First-principles data

At the r²SCAN with half a core hole level, an O atom (neighbours Zn at 1.90 Å (which has 4 O), In at 2.03 Å (6 O), In at 2.05 Å (6 O)) in amorphous In-Ga-Zn oxide (In:Ga:Zn = 3:1:2) (defect-free, quenched sample 4, rearranged to a lower form, 1 eV broadening, energy scale calibrated to ZnO's measured peak) (remark: not checked against measurements; a learned potential made the glass) shows an O K-edge absorption intensity at the top of peak 1 of 2 (as a cross section) of 1.01 Mb and an O K-edge XANES peak height (absolute cross section, 2nd of 2 peaks) of 1.06 Mb.

According to r²SCAN+rVV10 on r²SCAN geometries, an extra Ru atom in amorphous Ta2O5 (mean over cells' lowest sites) (remark: not checked against measurements; a learned potential made the glass; charge or spin leaves the guest in some cells) has an acceptor ionization energy (0/−) of 3.60 eV.

According to HSE06-D3(BJ)//r²SCAN+rVV10, the reaction O-H* + HfCl4 → O-HfCl3* + HCl at a full inhibitor layer of pyrrole (bound by pyrrole + OH* → C4H4N* + H2O; 3.3 per nm²) on a-HfO2 slab with 6.7 surface OH per nm² (supercell area of 1.19 nm²) (remark: not checked against measurements; from a constrained structure, not a true saddle; one patch of a glass that a learned potential made; the true top may be higher) has an apparent barrier (transition state vs. separated reactants) of -0.04 eV, an activation barrier from the adsorbed state of 1.06 eV and a change in transition-state energy due to the inhibitor (inhibited − uninhibited, most favorable site on each) of 1.73 eV.

At the r²SCAN-D4//ωB97X-D3(BJ) level, the gas-phase dissociative ionization e⁻ + Nb(NtBu)F2 → Nb(NtBu)F⁺ + F + 2 e⁻ (remark: not checked against measurements) shows a thermochemical reaction threshold ΔE(0 K) of 13.23 eV.

At the DFT-PBEsol level, perovskite SrTiO3 with 1 Zn for Ti and 1 O vacancy in 4 formula units (lowest arrangement found, stress-free, space group Cm, pseudocubic axes a ≤ b ≤ c) (remark: the same calculation in PBEsol on the r2SCAN+rVV10 structure missed its lab check) shows an aa component of the electronic dielectric tensor of 5.41, an optical dielectric constant along the b axis of 5.27 and an electronic (ion-clamped) permittivity along c of 5.10.

At the rev-vdW-DF2 with HSE06 band edges level, Bi on Ga's site in β-Ga2O3 in C2/m (on the 4i site with 6 O neighbours at a mean 2.00 Å, with the pure elements as reservoirs) (remark: not checked against measurements) shows a defect formation energy with E_F halfway between the VBM and CBM of 3.48 eV and a stable charge state q at midgap E_F of 0.00 e.

According to HSE06 on r²SCAN geometries, an In atom (bonded to 6 O; 3.57 Å from the defect) at interstitial H (charge -1; as H on metal; nearest metals In at 1.8 Å, Zn at 2.3 Å, In at 2.8 Å, Zn at 3.0 Å and Zn at 3.1 Å) in a-In–Ga–Zn–O with cation ratio In:Ga:Zn = 4:2:3 (remark: such values missed their lab check, which had only other elements; a learned potential made the glass; usually not the lowest form at this charge) has a quadrupole coupling constant C_Q of ¹¹⁵In of -101 MHz.

According to r²SCAN + T-matrix and Boltzmann transport, W on Zn's site in ZnInGaO4 in R3m (ordered model, charge +4, no free-carrier scattering, 1e20 defects/cm³) (remark: this method missed its lab check on dopants that give free carriers; the defect's scattering is probably a little low; the real, disordered material conducts heat much less well) has a mean phonon scattering rate at 0.5 THz due solely to defect-induced IFC changes of 0.11 ns⁻¹, a mean phonon scattering rate at 1 THz due solely to defect-induced IFC changes of 1.9 ns⁻¹, a mean phonon scattering rate at 1.5 THz due solely to defect-induced IFC changes of 13 ns⁻¹, a mean phonon scattering rate at 2 THz due solely to defect-induced IFC changes of 100 ns⁻¹, a mean phonon scattering rate at 3 THz due solely to defect-induced IFC changes of 120 ns⁻¹ and a mean phonon scattering rate at 4 THz due solely to defect-induced IFC changes of 140 ns⁻¹.

At the RPBE//rev-vdW-DF2 level, SiH3Br* → SiH2Br* + H* on the Si-terminated Mo3Si(110) surface (remark: not checked against measurements) shows a reaction energy at infinite separation of the adsorbed species of 0.27 eV.

At the PW6B95-D3(BJ)//ωB97X-D3(BJ) level, the gas-phase oxidative addition Rh(CH2CHCH2)(CO) + SiH4 → RhH(CH2CHCH2)(SiH3)(CO) (remark: the same calculation in ωB97M-V missed its lab check on transition metals' reaction enthalpies; the bond is only partly broken in the product) shows an enthalpy of reaction at 298 K of -123.1 kJ/mol.

At the DFT (LDA) level, (La, Ga) co-substituted perovskite CaTiO3 (1 La on Ca sites and 1 Ga on Ti sites per 8 formula units) (one SQS supercell relaxed to zero stress, P1 symmetry, pseudocubic a ≤ b ≤ c) (remark: not checked against measurements; includes local shifts around the defects) shows a mean Ti polar displacement ⟨u_a⟩ of 0.003 Å, a mean polar off-centring of titanium along the b axis of 0.010 Å and a mean polar off-centring of titanium along the c axis of 0.004 Å.

According to RPBE//rev-vdW-DF2, MoI4 adsorbed on Si-terminated hexagonal MoSi2(10-11) (remark: the same calculation in rev-vdW-DF2 missed its lab check on binding energies; the surface itself rearranges) has a Gibbs adsorption energy within the harmonic approximation at 200 °C and 10 Pa of 0.02 eV, a Gibbs adsorption energy within the harmonic approximation at 300 °C and 10 Pa of 0.33 eV and a Gibbs adsorption energy within the harmonic approximation at 400 °C and 10 Pa of 0.63 eV.

At the ωB97M-V//ωB97X-D3(BJ) level, the gas-phase silylation Rh(acac)3 + SiH4 → Rh(SiH3)(acac)2 + Hacac (Hacac: acetylacetone (enol), acac: acetylacetonate) (remark: not checked against measurements; part of the path wasn't followed, so the barrier may be higher) shows a Δ‡H at 298 K (singlet PES, referenced to separated reactants) of 121.7 kJ/mol.

According to DFT-r2SCAN, an In atom (bonded to 4 O and 1 H; to 5 O without the defect; 1.76 Å from the defect) at an O vacancy holding one H (charge -1; as H on metal; the missing O was bonded to 2 In and 1 Ga; nearest metals Ga at 1.8 Å, In at 1.8 Å, In at 2.0 Å, Ga at 3.2 Å and Ga at 3.2 Å) in a-In–Ga–Zn–O with cation ratio In:Ga:Zn = 1:3:2 (remark: not checked against measurements; a learned potential made the glass; it may ionize in a larger cell; metals trap two of the electrons, and in HSE06 such forms are almost never as stable as charge +1; without the cell's charged background, about 0.2 eV higher per unit of positive charge; with the core hole its sign may differ) has a ΔE_B(In 1s, initial state) with respect to the pristine-film In average of 0.24 eV and an In 1s binding energy shift without final-state effects, relative to the same atom in the absence of the defect of 0.31 eV.

At the PBEsol at r²SCAN's lattice level, a Pt substitutional adjacent to a F interstitial in diamond cubic Si in Fd-3m (defect charge -1, near-Cs geometry, strictly C1) (remark: further local modes may be missing) shows a bond length r(F–Si) at the defect centre (64-site cell, one-point Brillouin-zone sampling) of 1.660 Å.

At the DD-r²SCAN level, C on the Si site in beta-Si3N4 in P6_3/m (most favourable atomic arrangement for each defect charge) (remark: the supercell may bias an open shell's anisotropy; not checked against measurements) shows a strain derivative of the defect formation energy, dE_f/dε, for biaxial tension in the (001) plane, q = +1, E_F at the VBM of -66 meV/%, a lowest slope of formation energy vs. tensile strain among defect orientations, uniaxial stress along [100], charge +1, Fermi level at the valence band maximum of -76 meV/% and an upper limit over orientations of the formation energy vs. tensile strain slope, uniaxial stress along [100], charge +1, Fermi energy at the valence band edge of 76 meV/%.

According to scalar-relativistic ωB97M-V, the isolated neutral Mg–Br diatomic system (lowest-lying state found, classical elastic scattering, repulsive part of the interaction, vs. relative kinetic energy) (remark: not checked against measurements) has a cross section for momentum transfer at an energy of 100 eV of 3.36 Å².

At the DFT-r2SCAN level, an In atom (bonded to 6 O at 2.10 to 2.32 Å) in amorphous In-Ga oxide (In:Ga = 1:1) (defect-free, quenched sample 2) (remark: such values missed their lab check, which had only other elements; a learned potential made the glass) shows a quadrupole coupling constant C_Q of ¹¹⁵In of 176 MHz and an electric-field-gradient (EFG) asymmetry η of 0.86.

According to r²SCAN+rVV10 with PBEsol's Born charges and ε∞, a rutile TiO2 supercell (8 formula units) containing 1 interstitial H plus 1 N substituting for O (lowest-energy configuration found, relaxed at zero stress, space group Cm, ideal rutile axes a ≤ b, single domain, clamped, 0 K) (remark: this method missed its lab check; a very soft mode makes the permittivity uncertain along one axis; undoped rutile TiO2 comes out much too soft) has a directionally averaged static relative permittivity ε_r of 207, a static ε_r (E ∥ a) of 145, a static dielectric tensor component ε_bb of 182 and a c-axis static dielectric constant of 295.

At the r²SCAN-D4//PBE0-D3(BJ) level, the gas-phase reaction TeH(iPr) → Te + C3H8 (remark: not checked against measurements; the products need a change of spin) shows a single-step enthalpy barrier at 298 K of 148.0 kJ/mol.

At the DFT-r2SCAN level, a Ru interstitial in alpha-Al2O3 in R-3c (total magnetic moment 1 μB for q = -1 and 0 μB for q = -2) (remark: one charge is never the lowest (negative U); such energies were too low in their lab check) shows a vertical photoionisation energy for electron release from charge state -2 of 3.12 eV and an E_em^vert (h⁺ capture, initial q = -2) of 4.03 eV.

According to DFT-PBEsol, polar orthorhombic (Pca21) Hf0.5Zr0.5O2 with La on 6.25% of the cation sites, Ge on 3.12% of the cation sites and compensating vacancies on 1.56% of the O sites (stress-free, one quasi-random Zr15Hf14La2GeO63 cell, uniform polarization reversal with the polar and spacer layers swapping roles) (remark: the same calculation in r2SCAN+rVV10 missed its lab check; includes an atom's hop to another site; real films switch at far lower fields) has a forward-switching intrinsic E_c, from the steepest gradient of the energy–polarization path of 16.8 MV/cm and an E_c (intrinsic, max. path slope, backward) of 10.5 MV/cm.

At the r²SCAN+rVV10//rev-vdW-DF2 level, Ru(Me-amd)(CO) adsorbed on Ru/Si-terminated CsCl-type RuSi(110) (Me-amd: N,N'-dimethylacetamidinate) (remark: the same calculation in rev-vdW-DF2 missed its lab check) shows a formation energy relative to Ru(s), CH4(g), NH3(g), H2O(g) and H2(g) of 5.63 eV.

According to ωB97X-D3(BJ), gaseous Ge(dmamp)2⁺ (doublet, cation of: bis(1-dimethylamino-2-methyl-2-propoxo)germanium) has a Hirshfeld charge q(Ge) of 0.45 e, a Hirshfeld charge on each 1-dimethylamino-2-methyl-2-propoxo ligand of 0.28 e, a spin population (Hirshfeld) of the germanium atom of 0.53 and a Hirshfeld spin population on each 1-dimethylamino-2-methyl-2-propoxo ligand of 0.24.

At the LAK on r²SCAN geometries level, a Ga atom (bonded to 4 O; 3.83 Å from the defect) at an O vacancy holding one H (charge +1; as H on metal; the missing O was bonded to 2 In and 2 Zn; nearest metals Zn at 2.0 Å, In at 2.2 Å, In at 2.2 Å, Zn at 2.5 Å and Zn at 3.5 Å) in a-In–Ga–Zn–O with cation ratio In:Ga:Zn = 2:1:1 (remark: such values missed their lab check; a learned potential made the glass) shows a gallium-71 quadrupolar coupling C_Q of -19.8 MHz.

At the DFT-r2SCAN level, an O atom (bonded to 2 In and 1 Ga; 3.49 Å from the defect) at interstitial H (charge -1; as a hydroxyl; nearest metals In at 2.6 Å, Ga at 2.6 Å, In at 2.6 Å, Ga at 2.9 Å and Ga at 3.3 Å) in amorphous In-Ga-Zn oxide (In:Ga:Zn = 1:2:1) (remark: not checked against measurements; a learned potential made the glass; metals trap two of the electrons, and in HSE06 such forms are almost never as stable as charge +1; includes a lasting rearrangement of the glass; without the cell's charged background, about 0.2 eV higher per unit of positive charge; with the core hole its sign may differ) shows a ΔE_B(O 1s, initial state) with respect to the pristine-film O average of 0.07 eV and an O 1s binding energy shift without final-state effects, relative to the same atom in the absence of the defect of 0.36 eV.

According to PBEsol on r²SCAN+rVV10 geometries, a free-standing (111) film of 5 cation layers cut from monoclinic (P21/c) Hf0.5Zr0.5O2 (Hf and Zr in alternate planes, with 5 H2O taken up on each face per 49 Å² cell) (remark: the same calculation in r2SCAN+rVV10 missed its lab check) has a specific surface energy (mean of both faces, relative to the crystal and free H2O at 0 K) of -0.53 J m⁻² and an E_ads per H2O on the clean slab (negative if exothermic) of -1.145 eV.

According to ωB97M-V/SMD//B3LYP-D4, the first intermediate in the aqueous cleavage of the Si-O bond of Si(OH)F2-OSiH3 (a cluster model of SiO2) by H2O2 (keeping its O-O bond) (3 further explicit waters, etchant at 1 mol/L, associative path; at this point: adduct) has a Si–O(leaving group) Wiberg bond index of 0.68, an IAO atomic charge at the Si centre of 1.96 e and an IAO atomic charge on the departing O atom of -1.02 e.

According to rev-vdW-DF2, Rh(111) with an adlayer of Br atoms (A = 1.01 nm²) (remark: lies above a mixture of thinner and denser layers in rev-vdW-DF2) has an eΦ at an adsorbate coverage of 9.9 per nm² of 5.33 eV and an adsorbate Bader charge, averaged over the adlayer, at 9.9 adsorbates/nm² of -0.19 e.

According to r²SCAN+rVV10, an inhibitor layer of 3-hexyne (bound by hexyne → C6H9* + ½ H2) on bare Pt(111) (1.67 nm² cell) (remark: this method missed its lab check on layers' densities and losses) has a reaction energy per additional molecule on increasing the coverage from 0 to 0.6 nm⁻² of -2.93 eV, a reaction energy per additional molecule on increasing the coverage from 0.6 to 1.2 nm⁻² of -2.78 eV, a reaction energy per additional molecule on increasing the coverage from 1.2 to 1.8 nm⁻² of -2.52 eV, a reaction energy per additional molecule on increasing the coverage from 1.8 to 2.4 nm⁻² of -2.21 eV, a reaction energy per additional molecule on increasing the coverage from 2.4 to 3 nm⁻² of -1.28 eV and a reaction energy per additional molecule on increasing the coverage from 3 to 3.6 nm⁻² of 0.32 eV.

At the rev-vdW-DF2 level, CH2CH* → CH2* + CH* on Al/Rh-terminated RhAl(110) (remark: the saddle has no imaginary mode on a rigid slab) shows a stretched C–C distance of the dissociating bond in the transition state of 2.51 Å, a Q_ads^TS (Bader, net) of -1.28 e and a zero-point energy contribution to the forward activation barrier of -0.11 eV.

According to r²SCAN + a wind-force scattering model, a single Li self-diffusion hop by the vacancy mechanism in AlLi in Fd-3m (jump vector (-0.25, 0.25, 0.25) in fractional coordinates, jump length 2.75 Å) (remark: this method missed its lab check; may be far off, as the crystal has few carriers; the calculated sign isn't robust) has an electron-wind coefficient K = Z*_wind ρ for current along the jump (negative for a push along the electron flow) of -28 μΩ-cm.